First-principles data

Calculations on the (110) surface of ZrCu2Zn (Fm-3m) (6.5 Å film) with HSE12s (remark: doubtful: it includes the strain energy of another functional's geometry) yield a γ$_{surf}$ of 1.8 J m⁻².
With MS-B86bl, we obtain for the PtSbSr(11$\bar{2}$0) surface (No. 187) (9.0 Å thick layer) (remark: doubtful: it includes the strain energy of another functional's geometry) a γ$_{surf}$ of 0.9 J m⁻².